Computed values

compound	case	method	remark	result
low-cristobalite SiO2(101) with 4.9 single silanol groups per square nanometre	reaction O-Ni(C5H5)* + H2S → O-Ni(SH)* + CpH (co-reactant's ligand exchange; following O-H* + NiCp2 → O-Ni(C5H5)* + CpH; the grafted Ni is bonded to one O of the surface), 1.63 nm² surface cell	ωB97M-V//r2SCAN+rVV10	not checked against measurements	adsorption energy prior to reaction, negative for binding -0.34 eV; reaction energy ΔE, separated reactants → separated products 0.51 eV; reaction energy from separated reactants to separated products, best site found 0.34 eV; product-complex energy relative to the separated reactants (products adsorbed, not yet desorbed) -0.05 eV; energy needed to release the adsorbed product into the gas phase 0.56 eV
hydroxylated m-HfO2(-111) with 2.3 terminal OH, 2.3 bridging OH and 2.3 H2O per nm²	C atom (in C9H21O3Ti; bonded to 3 H and C; one of 6 alike) of the adsorbed product of the step O-H* + Ti(OiPr)4 → O-Ti(OiPr)3* + iPrOH, adsorption density 0.76 nm⁻²	HSE06 ΔSCF on r2SCAN+rVV10 geometries	its lab check passed, but had no case like this; the product may have lower forms	EB(C 1s) (adsorbate-free surface E_vac = 0, calibrated to one experimental line) 289.63 eV
4H-SiC	O–N complex (O_C–N_C), polytype 4H, defect charge -1, local symmetry C1	HSE06 at r2SCAN's lattice	-	interatomic distance d_O–Si from the defect O, averaged over 2 adjacent Si atoms 1.652 Å; interatomic distance d_N–Si from the defect N, averaged over 3 adjacent Si atoms 1.768 Å
diamond(111), with one H on each top C atom	etch step (*C)3CH + HF(g) → (*C)2CHF + *CH (HF breaking the C-C back bond), 0.88 nm² cell	RPBE//r2SCAN+rVV10	not checked against measurements	pre-reaction adsorption energy (negative = favorable) 0.03 eV; relative energy of the product (separated reactants = 0) 5.56 eV
Be_Ti in a-Ti42Si8N50	mean across local environments, one per site	r2SCAN	a learned potential made the glass	local moment on the Be atom 0 μB; NN distance around Be 1.70 Å
fourth intermediate in the aqueous cleavage of the Si-N bond of Si(OSiH3)(NH2)2-NHSiH3 (a cluster model of silicon oxynitride) by HF with H3PO4	3 further explicit waters, etchant at 1 mol/L, its parts already together, associative path; at this point: adduct	B3LYP-D4/C-PCM	-	Si–N distance to the leaving group 1.956 Å; new Si–F bond length 1.702 Å; angle of the new bond relative to the bond to the leaving group 91 degrees
reaction CoCp(CO)2* → Co(cyclo[CCHCHCHCH])(CO)2* + H* on Co/Si-terminated CoSi(100) precovered with 15.4 H per nm²	surface cell area 1.56 nm²	rev-vdW-DF2	this method missed its lab check on clean surfaces' barriers; the barrier may be too high, as the path starts above the reactants' lowest state	ETS − EIS, with the adsorbed reactant as initial state 0.62 eV; transition-state energy referenced to the vapour-phase reactant -0.83 eV; transition-state energy relative to that on the clean surface, both referenced to the gas phase 1.27 eV
GeS2 glass	one Ne atom	r2SCAN on r2SCAN+rVV10 geometries	not checked against measurements; a learned potential made the glass; in some cells a lower site may be missing	E(host + gas) − E(host) − E(free gas) at the most stable site (median of 5 cells) -0.04 eV